Simulation summary

Compound  Space group  Method  Average of the 3 shortest interatomic distances from the Sr site [Å]
monoclinic CdPbSrO2ICl  Cm, no. 8  r²SCAN  2.434